Simulation summary

RbAu₂PSe₄ in I222, No. 23, biaxially strained by +0.75% in the (001) plane; DD-r²SCANH+SOC; theoretical smallest valence-to-conduction band gap at the same k-point 2.731 eV
Hg4SSe2Te in P-4m2; HSE06 (remark: doubtful: the k-mesh, or the interpolation on it, may be too coarse); theoretical smallest valence-to-conduction band gap at the same k-point 0.155 eV
Cd₇BeS₆Se₂ in P3m1, No. 156, biaxially strained by -2% in the (112̄0) plane; GLLB-SC; theoretical smallest valence-to-conduction band gap at the same k-point 1.715 eV
AuInGeSe₂S₂ in C2, No. 5, uniaxially strained by +1.6% along [100]; HSE06; theoretical smallest valence-to-conduction band gap at the same k-point 1.776 eV; strain energy E_s 1.222 meV atom⁻¹; σ (uniaxial, tension positive) 1.025 GPa
KCO₂H in Cmcm, No. 63, biaxially strained by +2% in the (100) plane; r²SCANh; theoretical smallest valence-to-conduction band gap at the same k-point 5.746 eV; median optical transition energy 14.32 eV
BaBe₂ZnB₂O₆F₂ in P3̄, No. 147, at 4 GPa; r2SCAN; theoretical smallest valence-to-conduction band gap at the same k-point 6.461 eV
Pb₂HfSnO₆ in P4/mmm, No. 123; LDA; theoretical smallest valence-to-conduction band gap at the same k-point 2.376 eV
Si₃Ge₄ in C2/m, No. 12; GFN1-xTB (tight binding); theoretical smallest valence-to-conduction band gap at the same k-point 0.697 eV
C₂₇H₂₀OSe₂ in P1̄, No. 2; rVV10; theoretical smallest valence-to-conduction band gap at the same k-point 1.668 eV
LuTaO₄ in Cmc2₁, No. 36, uniaxially strained by +3% along [001]; r2SCAN; theoretical smallest valence-to-conduction band gap at the same k-point 4.282 eV
Mg₂FeH₆ in Fm3̄m, No. 225; HSE06; theoretical smallest valence-to-conduction band gap at the same k-point 4.244 eV
Zn₃Pb₅Se₄Te₄ in Cm, No. 8, lattice fixed to that of Zn₃Hg₅Se₄Te₄; r2SCAN; theoretical smallest valence-to-conduction band gap at the same k-point 0.756 eV